Computed values

orthorhombic ZnGeN2 by DFT (r2SCAN) → r2SCAN-BTE phonon thermal conductivity at 300 K, maximised over all directions 66.16 W/m·K, κL(isotopically pure)/κL(natural) − 1 (r2SCAN, 300 K) 7.9 %
Cu2ZnGeTeS3 (Cm) by DFT (r2SCAN) → r2SCAN-BTE phonon thermal conductivity at 300 K, maximised over all directions 7.53 W/m·K
rhombohedral ordered GeTe0.875Se0.125 (R3m, no. 160) by r2SCAN+rVV10 → r2SCAN-BTE phonon thermal conductivity at 300 K, maximised over all directions 2.78 W/m·K
pyrite-type MgSe2 (Pa-3, no. 205) by DFT (r2SCAN) → r2SCAN-BTE phonon thermal conductivity at 300 K, maximised over all directions 6.42 W/m·K, κL(isotopically pure)/κL(natural) − 1 (r2SCAN, 300 K) 6.6 %
cubic Ca6ZrS8 (calcium zirconium sulfide) (Fm-3m, no. 225) by DFT (r2SCAN) → r2SCAN-BTE phonon thermal conductivity at 300 K, maximised over all directions 5.92 W/m·K
BaCaMgP2 (Cmc21) by DFT (r2SCAN) → r2SCAN-BTE phonon thermal conductivity at 300 K, maximised over all directions 3.64 W/m·K
BaZnPF (P4/nmm) by DFT (r2SCAN) → r2SCAN-BTE phonon thermal conductivity at 300 K, maximised over all directions 5.33 W/m·K
tetragonal Mg2HgZnS4 (magnesium mercury zinc sulfide) (I-42m, no. 121) by r2SCAN+rVV10 → r2SCAN-BTE phonon thermal conductivity at 300 K, maximised over all directions 4.06 W/m·K
zinc-blende AlAs (F-43m) by DFT (r2SCAN) → r2SCAN-BTE phonon thermal conductivity at 300 K, maximised over all directions 101.92 W/m·K
trigonal Ba3Sc2WO9 (barium scandium tungsten oxide) (P-3m1, no. 164) by DFT (r2SCAN) → r2SCAN-BTE phonon thermal conductivity at 300 K, maximised over all directions 5.29 W/m·K
orthorhombic BiScS3 (bismuth scandium sulfide) (Pnma, no. 62), temperature: 300 by r2SCAN+rVV10 → r2SCAN-BTE phonon thermal conductivity at 300 K, maximised over all directions 5.55 W/m·K, isotropic average of the lattice thermal conductivity tensor at 300 K without isotopic disorder (phonon Boltzmann equation, r2SCAN meta-GGA) 2.88 W/m·K, r2SCAN BTE 4ph share of heat-carrying phonon scattering at T = 300 K 9.7 %, thermal-conductivity-weighted median phonon mean free path at 300 K from r2SCAN BTE calculations 20.6 nm, κ_lat along the a axis at 300 K from the phonon Boltzmann equation in r2SCAN 1.72 W/m·K, lattice thermal conductivity along the b axis at 300 K (BTE, r2SCAN) 5.55 W/m·K
monoclinic Sn3O4 (tin oxide) (P2_1/c, no. 14) by r2SCAN+rVV10 → r2SCAN-BTE phonon thermal conductivity at 300 K, maximised over all directions 13.16 W/m·K
triclinic ordered Hf0.75Ti0.25O2 (P-1, no. 2) by DFT (r2SCAN) → r2SCAN-BTE phonon thermal conductivity at 300 K, maximised over all directions 5.03 W/m·K
rhombohedral CaZnTeS (R3m, no. 160) by r2SCAN+rVV10 → r2SCAN-BTE phonon thermal conductivity at 300 K, maximised over all directions 3.96 W/m·K
tetragonal Mg2CdZnS4 (magnesium cadmium zinc sulfide) (I-42m, no. 121) by r2SCAN+rVV10 → r2SCAN-BTE phonon thermal conductivity at 300 K, maximised over all directions 10.60 W/m·K
Cd3ZnSe4 (P-43m) by DFT (r2SCAN) → r2SCAN-BTE phonon thermal conductivity at 300 K, maximised over all directions 5.72 W/m·K
trigonal Cs3LaBi2O6 (cesium lanthanum bismuth oxide) (P-3m1, no. 164) by r2SCAN+rVV10 → r2SCAN-BTE phonon thermal conductivity at 300 K, maximised over all directions 2.36 W/m·K
tetragonal Be2SnGeAs4 (I-4, no. 82) by DFT (r2SCAN) → r2SCAN-BTE phonon thermal conductivity at 300 K, maximised over all directions 31.96 W/m·K
orthorhombic Cu2CdSiSeS3 (Pmn2_1, no. 31), temperature: 300 by DFT (r2SCAN) → r2SCAN-BTE phonon thermal conductivity at 300 K, maximised over all directions 3.83 W/m·K, isotropic average of the lattice thermal conductivity tensor at 300 K without isotopic disorder (phonon Boltzmann equation, r2SCAN meta-GGA) 3.56 W/m·K, r2SCAN BTE 4ph share of heat-carrying phonon scattering at T = 300 K 15.5 %, thermal-conductivity-weighted median phonon mean free path at 300 K from r2SCAN BTE calculations 123.5 nm, κ_lat along the a axis at 300 K from the phonon Boltzmann equation in r2SCAN 3.81 W/m·K, lattice thermal conductivity along the b axis at 300 K (BTE, r2SCAN) 2.90 W/m·K
triclinic Gd5Te7 (gadolinium telluride) (P-1, no. 2), temperature: 300 by DFT (r2SCAN) (remark: without scattering by electrons or spins; metallic, and in good metals electrons carry most of the heat; the lattice part leaves out scattering by electrons, so may be too high) → r2SCAN-BTE phonon thermal conductivity at 300 K, maximised over all directions 2.91 W/m·K, isotropic average of the lattice thermal conductivity tensor at 300 K without isotopic disorder (phonon Boltzmann equation, r2SCAN meta-GGA) 2.47 W/m·K, κ_lat along the a axis at 300 K from the phonon Boltzmann equation in r2SCAN 2.49 W/m·K, lattice thermal conductivity along the b axis at 300 K (BTE, r2SCAN) 2.03 W/m·K, c-axis κ_lat at 300 K from first-principles Boltzmann transport (r²SCAN) 2.85 W/m·K
Cd4TeS3 (I-42m), temperature: 300 by r2SCAN+rVV10 → r2SCAN-BTE phonon thermal conductivity at 300 K, maximised over all directions 4.68 W/m·K, isotropic average of the lattice thermal conductivity tensor at 300 K without isotopic disorder (phonon Boltzmann equation, r2SCAN meta-GGA) 4.66 W/m·K, r2SCAN BTE 4ph share of heat-carrying phonon scattering at T = 300 K 28.1 %, thermal-conductivity-weighted median phonon mean free path at 300 K from r2SCAN BTE calculations 132.2 nm, κ_lat along the a axis at 300 K from the phonon Boltzmann equation in r2SCAN 4.68 W/m·K, lattice thermal conductivity along the b axis at 300 K (BTE, r2SCAN) 4.68 W/m·K
cubic ZrOS by DFT (r2SCAN) → r2SCAN-BTE phonon thermal conductivity at 300 K, maximised over all directions 9.13 W/m·K
wurtzite LaN by r2SCAN+rVV10 → r2SCAN-BTE phonon thermal conductivity at 300 K, maximised over all directions 33.22 W/m·K
orthorhombic InAl2N3 (indium aluminum nitride) (Cmc2_1, no. 36) by DFT (r2SCAN) → r2SCAN-BTE phonon thermal conductivity at 300 K, maximised over all directions 65.39 W/m·K